compound; case; theory; remark; result
amorphous SiO2 with 4.1 OH per nm²; reaction O-H* + GeH4 → O-GeH3* + H2, 1.45 nm² cell, gas at 10 Pa; transition-state theory on rev-vdW-DF2//r2SCAN+rVV10; "this method missed its lab check on sticking probabilities; one patch of a glass that a learned potential made; the adsorbed and transition states count from slightly different forms of the surface; the slab has a lower form"; "Arrhenius activation energy of the surface reaction starting from the adsorbed state at 250 °C 1.53 eV; log10(k/s⁻¹) from the adsorbed state at 250 °C -3.5"
disordered RuO2 layer on Ru(0001), with 3.8 OH per nm² (a model of ruthenium's native oxide); "reaction O-[C3H9Si]* + MoCl5 → O-MoCl4* + [C3H9Si]Cl at a full inhibitor layer of (dimethylamino)trimethylsilane (bound by SiMe3(NMe2) + H* → SiC3H9* + C2H7N; 2.5 per nm²), 1.57 nm² cell, gas at 10 Pa"; transition-state theory on r2SCAN+rVV10; "not checked against measurements; from a constrained structure, not a true saddle; one patch of a glass that a learned potential made; other bonds change too; with estimated vibrations"; "Arrhenius activation energy of the surface reaction starting from the adsorbed state at 400 °C 2.03 eV; log10(ν / s⁻¹) of the reaction out of the adsorbed state at 400 °C 11.0; log10(k/s⁻¹) from the adsorbed state at 400 °C -4.2; log10 of the rate constant of the reverse reaction in s⁻¹ at 400 °C -11.4; log10 of the reaction probability at 400 °C -16.8"
a-Al2O3 (7.2 OH/nm²); reaction O-H* + InMe3 → O-InMe2* + CH4 (InMe3 = trimethylindium), A = 1.11 nm², P = 10 Pa; transition-state theory on ωB97M-V//r2SCAN+rVV10; "r2SCAN+rVV10 missed its lab check on sticking probabilities; includes a surface proton's move; one patch of a glass that a learned potential made; the slab has a lower form; with estimated vibrations"; "Arrhenius activation energy of the surface reaction starting from the adsorbed state at 250 °C 0.46 eV; log10(k/s⁻¹) from the adsorbed state at 250 °C 8.5"
NH2/NH-terminated amorphous Si3N4 (4.3 NH2/nm², 4.3 NH/nm²); "reaction N-H* + MoO2Cl2 → N-MoO2Cl* + HCl at a full inhibitor layer of 2,2,6,6-tetramethyl-3,5-heptanedione (enol) (bound by Hthd + NH2* → C11H19O2* + NH3; 1.7 per nm²), less one molecule per cell,, A = 1.16 nm², P = 10 Pa"; transition-state theory on optB88-vdW//r2SCAN+rVV10; "not checked against measurements; its edge-sharing tetrahedra may be unusually reactive; one patch of a glass that a learned potential made; the reference layer relaxed to a lower form; the slab has a lower form; with estimated vibrations"; "Arrhenius activation energy of the surface reaction starting from the adsorbed state at 400 °C 1.06 eV; log10(k/s⁻¹) from the adsorbed state at 400 °C 5.3; log10 of the rate constant of the reverse reaction in s⁻¹ at 400 °C 10.1; Arrhenius desorption energy E_des of the gaseous product, T = 400 °C 0.44 eV; log10 of the desorption rate constant of the gaseous product in s⁻¹ at 400 °C 11.8; log10 of the reaction probability at 400 °C -3.0"
bare Cu(111) slab; "reaction RuO4 → RuO4* (between the inhibitors) at a full inhibitor layer of aniline (bound by aniline → C6H6N* + ½ H2; 5.4 per nm²), less one molecule per cell,, A = 1.48 nm², P = 10 Pa"; transition-state theory on rev-vdW-DF2//r2SCAN+rVV10; "not checked against measurements; from a constrained structure, not a true saddle; the adsorbed precursor is ionized, so this holds only at about one per cell; the top may be a constrained point on the way into the layer; with estimated vibrations"; "Arrhenius activation energy of the surface reaction starting from the adsorbed state at 250 °C 1.14 eV; log10(k/s⁻¹) from the adsorbed state at 250 °C 1.1"
a-HfO2 (6.7 OH/nm²); "reaction [C4H9S]* + Hf(MeCp)2Me(OMe) → Me* + [C4H9S]Hf(MeCp)2(OMe) (Hf(MeCp)2Me(OMe) = methoxo(methyl)bis(methylcyclopentadienyl)hafnium) at a full inhibitor layer of butanethiol (bound by BuSH + OH* → C4H9S* + H2O; 3.3 per nm²), A = 1.19 nm², P = 10 Pa"; transition-state theory on r2SCAN+rVV10; "not checked against measurements; one patch of a glass that a learned potential made; with estimated vibrations"; "Arrhenius activation energy of the surface reaction starting from the adsorbed state at 250 °C 1.67 eV; log10(ν / s⁻¹) of the reaction out of the adsorbed state at 250 °C 10.5; log10(k/s⁻¹) from the adsorbed state at 250 °C -5.7; log10 of the rate constant of the reverse reaction in s⁻¹ at 250 °C 9.0; log10 of the reaction probability at 250 °C -15.4"
bare Ru(0001) slab; "reaction Ru(PhEt)(Et-chd) → Ru(PhEt)* + Et-chd* (Ru(PhEt)(Et-chd) = (1-ethyl-1,4-cyclohexadiene)(ethylbenzene)ruthenium) at a full inhibitor layer of 3-hexyne (bound by hexyne → C6H9* + ½ H2; 3.2 per nm²), A = 1.57 nm², P = 10 Pa"; transition-state theory on r2SCAN+rVV10; "not checked against measurements; a structure isn't fully relaxed; from a constrained structure, not a true saddle; its electronic state is in doubt; the inhibitors move aside, over an unknown barrier; with estimated vibrations"; "Arrhenius activation energy of the surface reaction starting from the adsorbed state at 250 °C 7.91 eV; log10(ν / s⁻¹) of the reaction out of the adsorbed state at 250 °C 15.0; log10(k/s⁻¹) from the adsorbed state at 250 °C -61.2; log10 of the reaction probability at 250 °C -73.7"
bare W(110) slab; "reaction Ta(NMe2)5 → Ta(NMe2)4* + NMe2* (Ta(NMe2)5 = pentakis(dimethylamido)tantalum) at a full inhibitor layer of aniline (bound by aniline → C6H6N* + ½ H2; 2.0 per nm²), less one molecule per cell,, A = 1.48 nm², P = 10 Pa"; transition-state theory on rev-vdW-DF2//r2SCAN+rVV10; "not checked against measurements; a lower path may exist; with estimated vibrations"; "Arrhenius activation energy of the surface reaction starting from the adsorbed state at 250 °C 0.75 eV; log10(k/s⁻¹) from the adsorbed state at 250 °C 2.3; log10(r_fwd / s⁻¹) per site at 250 °C, reverse reaction neglected -4.4"